Formula & System & Theory & Remark & Result \\
\hline
a free-standing (101) film of 8 cation layers cut from polar orthorhombic (Pca21) HfO2 & polar axis c, with 1 × (O replaced by NH) on each face per 36 Å² cell & one-shot HSE06 on r²SCAN+rVV10 orbitals and geometries & not checked against measurements; includes the effect of the field from its faces' net charge; the bare film is only metastable; it may have no barrier to the lower form; only metastable & energy of reaction of the bare film with NH3 to release H2O, per O replaced by NH (exothermic if negative) 0.878 eV \\
a free-standing (001) film of 2 cation layers cut from tetragonal (P42/nmc) Hf0.5Zr0.5O2 & indexed on a 3.6 × 3.6 × 5.2 Å cell, Hf and Zr in alternate planes, with 2 H2O taken up on each face per 26 Å² cell & r²SCAN+rVV10 & this method missed its lab check; it may have no barrier to the lower form; the bare film was held to its symmetry; only metastable & adsorption energy per H2O relative to the bare film (negative if favorable) -1.253 eV \\
substrate-free ZrO2 film with a thickness of 6 cation layers, cut parallel to the (100) plane of the polar Pca21 crystal & polar c axis, coverage of 1 H2O per 26 Å² on each face & HSE06 on r²SCAN+rVV10 geometries & the same calculation in r2SCAN+rVV10 missed its lab check; the bare film is only metastable & adsorption energy per H2O relative to the bare film (negative if favorable) -1.621 eV \\